harmonic transition-state theory on r2SCAN+rVV10//rev-vdW-DF2 gives the reaction Mo(Cp)* + O* → Mo(cyclo[CCHCHCHCH])* + OH* on Mo(111) (remark: the same calculation in rev-vdW-DF2 missed its lab check on barriers) a log10 of the forward rate constant in s⁻¹ (200 °C, per site at unit coverages) of -1.5, a log10 of the forward rate constant in s⁻¹ (300 °C, per site at unit coverages) of 0.9, a log10 of the forward rate constant in s⁻¹ (400 °C, per site at unit coverages) of 2.7 and a log10 of the backward rate constant in s⁻¹ (300 °C, per site at unit coverages) of 7.7.

harmonic transition-state theory on optB88-vdW//rev-vdW-DF2 predicts that the bond scission of adsorbed SiI2CH3 that gives CH3* and SiI2* on the Si-terminated (10-12) surface of NbSi2 (remark: the same calculation in rev-vdW-DF2 missed its lab check on barriers) has a log10 of the forward rate constant in s⁻¹ (200 °C) of 0.1, a log10 of the forward rate constant in s⁻¹ (300 °C) of 2.2 and a log10 of the forward rate constant in s⁻¹ (400 °C) of 3.8.

harmonic transition-state theory on r2SCAN+rVV10//rev-vdW-DF2 gives MoOCl3* → MoCl3* + O* on the Mo/Si-terminated (110) surface of tetragonal MoSi2 (remark: the same calculation in rev-vdW-DF2 missed its lab check on barriers; no saddle, as the path falls straight to the products) a log10 of the forward rate constant in s⁻¹ (200 °C) of 8.8, a log10 of the forward rate constant in s⁻¹ (300 °C) of 9.4, a log10 of the forward rate constant in s⁻¹ (400 °C) of 9.9, a log10 of the backward rate constant in s⁻¹ (300 °C, per site at unit coverages) of 8.7 and a log10 of the reaction probability per collision from the gas (300 °C) of 0.0.

harmonic transition-state theory on optB88-vdW//rev-vdW-DF2 predicts that H transfer from H2O* to hfac* to form Hhfac* and OH* on the Cu(111) surface (Hhfac: hexafluoroacetylacetone (enol), hfac: hexafluoroacetylacetonate) (remark: the same calculation in rev-vdW-DF2 missed its lab check on barriers; a lower minimum lies just before the saddle) has a log10 of the forward rate constant in s⁻¹ (200 °C, per site at unit coverages) of 6.9, a log10 of the forward rate constant in s⁻¹ (300 °C, per site at unit coverages) of 7.5 and a log10 of the forward rate constant in s⁻¹ (400 °C, per site at unit coverages) of 7.9.

harmonic transition-state theory on RPBE//rev-vdW-DF2 predicts that MoO(NH)Cl3* + H* → MoO(NH)Cl2* + HCl* on the Mo/N-terminated β-Mo2N(001) surface (remark: a much lower path may exist; only an estimate, as no saddle converged) has a log10 of the forward rate constant in s⁻¹ (200 °C, per site at unit coverages) of -4.6, a log10 of the forward rate constant in s⁻¹ (300 °C, per site at unit coverages) of -1.4 and a log10 of the forward rate constant in s⁻¹ (400 °C, per site at unit coverages) of 0.9.

harmonic transition-state theory on r2SCAN+rVV10//rev-vdW-DF2 predicts that CCHCHCHCCH2CH2CO* + O* → CCHCHCHCCHCH2CO* + OH* on Rh(111) (remark: the same calculation in rev-vdW-DF2 missed its lab check on barriers; the slab's lower magnetic state isn't used) has a log10 of the forward rate constant in s⁻¹ (200 °C, per site at unit coverages) of 0.8, a log10 of the forward rate constant in s⁻¹ (300 °C, per site at unit coverages) of 3.0, a log10 of the forward rate constant in s⁻¹ (400 °C, per site at unit coverages) of 4.6 and a log10 of the backward rate constant in s⁻¹ (300 °C, per site at unit coverages) of 3.0.

harmonic transition-state theory on optB88-vdW//rev-vdW-DF2 predicts that the elementary step W(C2H5)F2* + * → WF2* + C2H5* on W(110) (remark: the same calculation in rev-vdW-DF2 missed its lab check on barriers) has a log10 of the forward rate constant in s⁻¹ (200 °C) of 7.4, a log10 of the forward rate constant in s⁻¹ (300 °C) of 8.4, a log10 of the forward rate constant in s⁻¹ (400 °C) of 9.0 and a log10 of the backward rate constant in s⁻¹ (300 °C, per site at unit coverages) of 6.2.

harmonic transition-state theory on optB88-vdW//rev-vdW-DF2 gives the elementary step Al(CH3CH(CH2)CH3)2I* → Al(CH3CH(CH2)CH3)2* + I* over the Al-terminated (110) surface of γ-TiAl (remark: the same calculation in rev-vdW-DF2 missed its lab check on barriers; only an estimate, as no saddle converged) a log10 of the forward rate constant in s⁻¹ (200 °C) of 12.1, a log10 of the forward rate constant in s⁻¹ (300 °C) of 12.2, a log10 of the forward rate constant in s⁻¹ (400 °C) of 12.2, a log10 of the backward rate constant in s⁻¹ (300 °C, per site at unit coverages) of 11.2 and a log10 of the reaction probability per collision from the gas (300 °C) of 0.0.